First-principles data

| Formula | Space group | Case | Theory | Average distance between the other boron atom of the defect pair and 3 neighboring carbon atoms [angstrom] | Average B–C bond length over 3 bonds to one of the two B atoms in the defect [angstrom] |
|---|---|---|---|---|---|
| C (carbon) | Fd3̄m | B–B complex (B_C–B_C), charge 0, D3d symmetry | PBEsol at r2SCAN's lattice | 1.539 | 1.539 |